Computed values

According to ωB97X-D3(BJ), gaseous LaH(tBu)2⁻ (doublet, rearranged, anion of: bis(tert-butyl)hydridolanthanum) has an E<sub>ZPE</sub> of 6.572 eV.
At the r2SCAN with half a core hole level, an O atom (neighbours Ga at 1.98 Å (which has 5 O), Zn at 2.02 Å (6 O), In at 2.22 Å (5 O), In at 2.30 Å (6 O)) in amorphous In-Ga-Zn-O (In:Ga:Zn = 2:1:3) (non-defective cell, melt-quench realization 3, spectrum broadened by 1 eV, photon energies calibrated using the experimental ZnO peak) (remark: such values missed their lab check; a learned potential made the glass) shows an onset energy of the oxygen K-edge NEXAFS spectrum at the 0.25 Mb level of 531.58 eV, an O K-edge XAS intensity-weighted average energy (IWAE, 528–548 eV) of 538.74 eV, an O K-edge NEXAFS peak position (1st of 4) of 533.0 eV, an energy of the 2nd of 4 peaks in the O K-edge XANES of 535.3 eV, an O K-edge XANES peak position (peak 3 of 4) of 539.4 eV and an energy of the 4th of 4 peaks in the oxygen K-edge X-ray absorption spectrum of 543.7 eV.
At the r2SCAN on HSE06 geometries level, Ga on In's site next to Mo on In's site in bixbyite In2O3 (space group Ia-3) (charge +1, spin 1, on the In site with 6 O at a mean 2.18 Å and the In site with 6 O at a mean 2.19 Å, about C1 symmetry, nucleus: In with 6 O at 2.13 to 2.26 Å, 3.38 Å from the atom with the most spin) shows a C<sub>Q</sub>(¹¹⁵In) of 122 MHz and a site spin magnetisation (Voronoi-cell integration) of 0.011 electrons.
At the rev-vdW-DF2 level, an ordered monolayer of the amine C4H11N (R-NH2 → RNH2*, R = butyl) on pristine (10-10) facet of Ru (areal density 4.36 nm⁻², 1-molecule supercell) (remark: not checked against measurements) shows a reaction energy per molecule relative to the uncoated surface and gas-phase molecules (negative = favorable) of -1.51 eV, a SAM formation energy per area vs the unfunctionalized surface and gas-phase precursor (favorable when negative) of -6.6 eV/nm² and a work function of the surface without the monolayer of 5.10 eV.